{"compound": "zincblende cadmium telluride", "system": "In-on-Cd substitution complexed with a Na-on-Cd substitution, q = 0", "method": "r²SCAN", "remark": "such values missed their lab check, which had only other elements", "initial-state Te 3d core-level binding energy shift relative to the pristine crystal for an atom 1.7 Å from the defect center [eV]": -0.07, "Te 3d ΔBE (initial state, defective minus perfect crystal, 2-atom average at 3.6 Å from the defect center) [eV]": 0.34, "Te 3d ΔBE (initial state, defective minus perfect crystal, 2-atom average at 3.8 Å from the defect center) [eV]": -0.51, "Cd 3d ΔBE (initial state, defective minus perfect crystal, 2-atom average at 4.0 Å from the defect center) [eV]": 0.03, "Cd 3d ΔBE (initial state, defective minus perfect crystal, 2-atom average at 4.1 Å from the defect center) [eV]": -0.01, "initial-state Te 3d core-level binding energy shift relative to the pristine crystal for an atom 4.9 Å from the defect center [eV]": 0.37}